Calculated properties

We ran r2SCAN on a pair made of a native O interstitial and Hf at the Ga position (Oᵢ–Hf_Ga) in beta-gallia (q = -1, 6-fold coordinated Ga site, host Ga–O bond lengths 1.94–2.07 Å) and found that its Bader charge of Ga (one atom 2.9 Å from the defect's centre) is 1.91 e, its Bader charge of O (mean over 2 atoms 3.1 Å from the defect's centre, the lower in value of 2 sorts there) is -1.33 e, its Bader charge of O (one atom 3.1 Å from the defect's centre, the higher in value of 2 sorts there) is -1.27 e, its Bader charge of Ga (one atom 3.5 Å from the defect's centre) is 1.99 e, its Bader charge of O (mean over 2 atoms 3.6 Å from the defect's centre) is -1.31 e and its Bader charge of Ga (one atom 3.9 Å from the defect's centre) is 1.99 e.

We ran r2SCAN on Ga diffusion by exchange with a vacancy in Ti₂AlN (titanium aluminum nitride) (#194) (substituting for Al, as a complex with a vacant Al site) and found that its Bader charge of Ga (in the lowest state) is -1.26 e, its magnetic moment of Ga (in the lowest state) is 0.01 μB, its relaxation volume (in the lowest state) is -0.8 Å³, its shortest Ga-Ti distance (in the lowest state) is 2.78 Å and its shortest Ga-Al distance (in the lowest state) is 2.95 Å.

We ran r2SCAN on Ga_Pt at the unstable stacking fault along the 1/6[112̄] slip path on (111) in platinum (#225) and found that its Bader charge of Ga (on the site nearest the fault plane) is 1.01 e, its distance from Ga to its nearest atom (on the site nearest the fault plane) is 2.718 Å, its Bader charge of Ga (far from the fault) is 1.03 e, its distance from Ga to its nearest atom (far from the fault) is 2.745 Å and its relaxation volume (far from the fault) is -1.4 Å³.

When a pair made of Mg at the Ga position and antisite Ga on the As sublattice (Mg_Ga–Ga_As) in gallium monoarsenide (charge +3, atom: Ga with 3 As at 2.40 to 2.49 Å and 1 Mg at 2.77 Å, 2.7 Å from the defect) is calculated with r2SCAN, the Bader charge of Ga (ground state) is 0.30 e and the change in the Bader charge of Ga (from the perfect crystal) is -0.37 e.

We ran r2SCAN on Ga diffusion by exchange with a vacancy in tungsten hemicarbide (#162) (substituting for W, as a complex with a vacant W site) and found that its Bader charge of Ga (at the transition state) is 0.57 e, its magnetic moment of Ga (at the transition state) is 0 μB, its relaxation volume (at the transition state) is -3.5 Å³, its shortest Ga-C distance (at the transition state) is 2.13 Å and its shortest Ga-W distance (at the transition state) is 2.60 Å.

When O on P's site next to O on P's site in zinc-blende GaP (F-43m) (charge +2, atom: Ga with 2 O at 1.98 Å and 2 P at 2.43 Å, 2.0 Å from the defect) is calculated with r2SCAN, the Bader charge of Ga (ground state) is 1.23 e and the change in the Bader charge of Ga (from the perfect crystal) is 0.43 e.

We ran r2SCAN on Ag in an interstitial position (Agᵢ) in gallium mononitride (in the q = +1 charge state) and found that its Bader charge of Ga (mean over 4 atoms 3.3 Å from the defect's centre) is 1.60 e, its Bader charge of N (mean over 2 atoms 3.5 Å from the defect's centre) is -1.59 e and its Bader charge of Ga (one atom 3.6 Å from the defect's centre) is 1.60 e.

We ran r2SCAN on r2SCAN+rVV10 geometries on a surface Ga atom (bonded to 3 O, and to N of the adsorbate; 1.5 Å below the adsorbate-free surface's top heavy atom) beside the adsorbed product of the step O-SnMe(NMe2)2* + H2O → O-SnMe(NMe2)(OH)* + HNMe2 (earlier: SnMe(NMe2)3 binds at O-H and loses NMe2 as HNMe2) on amorphous InGaZnO₄ with a surface OH density of 6.9 nm⁻² (adsorbed at an areal density of 0.86/nm²) (remark: one small patch, and a learned potential made the glass; the surface is metastable, as it has a lower form; the product may have lower forms) and found that its Bader charge of Ga (ground state) is 1.84 e and its Bader charge of Ga (with the core hole, counting its charge) is 2.21 e.

We ran r2SCAN on Ga at the Ti position (Ga_Ti) in TiAlN₂ (titanium aluminum nitride) (#141) (atomically ordered alloy) and found that its Bader charge of Ga is 1.77 e, its magnetic moment of Ga is 0 μB, its relaxation volume is 0.2 Å³ and its shortest Ga-N distance is 2.05 Å.